Calculated properties

a mean-field microkinetic model on rev-vdW-DF2 (worse than guessing on published processes) predicts that thermal Ir ALD on Ir(111) with CpIr(C2H4)2 as the precursor and (CH3)2NNH2 as the co-reactant (doses: 10 Pa for 2 s then 100 Pa for 10 s, with 5 s purges) (remark: this model missed its lab check; the model has no sink for the precursor's carbon, so any that stays limits growth; no growth of Ir, with solid C favoured; that may be false, as this functional puts deposition too far uphill) has a net areal density of Ir atoms added per cycle at 200 °C of 0.0053 atoms/nm².